Computed values

MACE-MPA-0+D3(BJ) (machine-learned potential) gives CClF₃ (space group Cmc2₁, No. 36) (at a pressure of 6 GPa) a volume of 12.7 Å³/atom.
rMS-RPBEl gives CuAgAl₂S₃Te (space group Cm, No. 8) (remark: doubtful: it includes the strain energy of another functional's geometry) a ΔE_f of -0.56 eV atom⁻¹.
PBEsol gives Y₃Al₅O₁₂ (space group Ia3̄d, No. 230) (using the Y₃Fe₅O₁₂ cell parameters) a softest optical mode frequency at q = 0 (negative if unstable) of 106.5 1/cm.
PBEsol gives Mo₅Sn (space group Cmmm, No. 65) a D(E) averaged from about 0.2 eV below to about 0.2 eV above E_F of 0.912 states/eV per atom.
r2SCAN gives Au₈AgIn₂ (space group C2/m, No. 12) a D(E) averaged from about 0.4 eV below to about 0.4 eV above E_F of 0.280 states/eV per atom.
SevenNet-0 (machine-learned potential) gives BaCdAsF (space group P4/nmm, No. 129) a ΔE_f of -1.87 eV atom⁻¹.
r2SCAN+D3(BJ)-ATM predicts that CH₇P₇O₄ (space group Pc, No. 7) has a reciprocal of the direction-averaged inverse hole effective mass of 1.490 m₀.
r2SCAN gives Au₃AgIn₃Sb₂ (space group I4̄m2, No. 119) a cell parameter a of 4.723 Å, a cell length c of 19.42 Å, a mass per unit volume of 9.864 g/cm³, an average nearest-neighbor distance of 2.818 Å, a minimum distance from Sb to its nearest neighbors of 2.842 Å and a maximum first-shell bond length around antimony of 3.377 Å.
r2SCANh predicts that Mg₂Cd₂ZnS₅ (space group R3m, No. 160) has a calculated band gap E_g of 2.09 eV.
MACE-MPA-0 (machine-learned potential) gives famatinite-type Cu₃AsSe₄ (+0.5% isotropic strain within the (110) plane) an energy relative to the unstrained structure of 0.263 meV per atom and an avg. in-plane stress (+ = tension) of 0.378 GPa.
SevenNet-0 (machine-learned potential) gives Ni₂Mo (space group P6₃/mmc, No. 194) a ΔE_f of -0.14 eV atom⁻¹.
B3LYP predicts that BaSn2 (space group Pnma) has a calculated band gap E_g of 0.95 eV.
r2SCAN gives GeSe₂ (space group P4₁2₁2, No. 92) (strained +3% in shear between [100] and [001]) an average nearest-neighbor distance of 2.353 Å, a minimum distance from Se to its nearest neighbors of 2.347 Å and a maximum first-shell bond length around selenium of 2.406 Å.
PBEsol predicts that Co₂PtNi (space group Pmma, No. 51) has a volume of 11.7 Å³/atom.
HSE06 gives InAl₆BN₈ (space group P3m1, No. 156) a volume of 10.4 Å³/atom.
PBEsol gives MgPbZn₂Se₂S₂ (space group Cm, No. 8) a ΔE_f of -0.72 eV atom⁻¹.